- LiCu<sub>3</sub>ZrTe<sub>4</sub> in P-43m, +1.2% shear strain between [001] and [110]: HSE06 hybrid DFT onset of strong absorption (10 per μm) 2.873 eV, reflectance at 589 nm 24.84 %, refractive index at 589 nm 2.987, extinction coefficient at 589 nm 0.000, refractive index at 193 nm 2.087, extinction coefficient at 193 nm 1.663
- FrNa<sub>2</sub>LiCu<sub>2</sub>P<sub>2</sub> in C2/m: HSE06 hybrid DFT onset of strong absorption (10 per μm) 1.980 eV, reflectance at 589 nm 32.89 %, refractive index at 589 nm 3.552, extinction coefficient at 589 nm 0.671, refractive index at 193 nm 1.336, extinction coefficient at 193 nm 1.554
- orthorhombic Cu<sub>2</sub>ZnSiSe<sub>4</sub>: r2SCAN meta-GGA onset of strong absorption (10 per μm) 2.564 eV, reflectance at 589 nm 27.21 %, refractive index at 589 nm 3.161, extinction coefficient at 589 nm 0.235, refractive index at 193 nm 2.252, extinction coefficient at 193 nm 1.980
- Yb<sub>4</sub>P<sub>2</sub>O in I4/mmm: PBE0 onset of strong absorption (10 per μm) 3.415 eV, reflectance at 589 nm 20.75 %, refractive index at 589 nm 2.673, extinction coefficient at 589 nm 0.000, refractive index at 193 nm 2.166, extinction coefficient at 193 nm 1.799
- MgGa<sub>2</sub>HfN<sub>4</sub> in P2/m, on the lattice of MgSc2HfN4: DFT (PBEsol) onset of strong absorption (10 per μm) 2.759 eV, reflectance at 589 nm 29.35 %, refractive index at 589 nm 3.361, extinction coefficient at 589 nm 0.104, refractive index at 193 nm 2.509, extinction coefficient at 193 nm 1.868
- BaAgAsO4 in P-42c: HSE06 hybrid DFT onset of strong absorption (10 per μm) 6.030 eV, reflectance at 589 nm 6.336 %, refractive index at 589 nm 1.673, extinction coefficient at 589 nm 0.000, refractive index at 193 nm 1.916, extinction coefficient at 193 nm 0.249
- Tl<sub>6</sub>WO<sub>12</sub> in R-3: mTASK onset of strong absorption (10 per μm) 2.757 eV, reflectance at 589 nm 20.86 %, refractive index at 589 nm 2.665, extinction coefficient at 589 nm 0.193, refractive index at 193 nm 1.558, extinction coefficient at 193 nm 1.255
- CS<sub>2</sub> in Cmce, at 2 GPa: DD-r²SCANH onset of strong absorption (10 per μm) 4.702 eV, reflectance at 589 nm 14.74 %, refractive index at 589 nm 2.246, extinction coefficient at 589 nm 0.000, refractive index at 193 nm 1.216, extinction coefficient at 193 nm 2.252
- ordered Al<sub>0.5</sub>Ga<sub>0.5</sub>P<sub>0.75</sub>As<sub>0.25</sub> in P3m1: HSE06 hybrid DFT onset of strong absorption (10 per μm) 3.463 eV, reflectance at 589 nm 26.28 %, refractive index at 589 nm 3.104, extinction coefficient at 589 nm 0.000, refractive index at 193 nm 2.008, extinction coefficient at 193 nm 3.059
- AgGaO<sub>2</sub> in Pna2<sub>1</sub>, +1.8% shear strain between [001] and [010]: HSE06 hybrid DFT onset of strong absorption (10 per μm) 4.373 eV, reflectance at 589 nm 12.05 %, refractive index at 589 nm 2.058, extinction coefficient at 589 nm 0.090, refractive index at 193 nm 1.972, extinction coefficient at 193 nm 0.445
- cubic KNbO<sub>3</sub>, +3% uniaxial strain along [001]: rSCAN onset of strong absorption (10 per μm) 2.747 eV, reflectance at 589 nm 20.64 %, refractive index at 589 nm 2.665, extinction coefficient at 589 nm 0.000, refractive index at 193 nm 1.440, extinction coefficient at 193 nm 0.658 [experiment: unstrained KNbO3 (Amm2): refractive index = 2.2 (single crystal, at 633 nm)]
- As<sub>4</sub>GeS<sub>8</sub> in F-43m, at 4.5 GPa: TASK onset of strong absorption (10 per μm) 2.176 eV, reflectance at 589 nm 38.12 %, refractive index at 589 nm 4.207, extinction coefficient at 589 nm 0.287, refractive index at 193 nm 1.458, extinction coefficient at 193 nm 2.236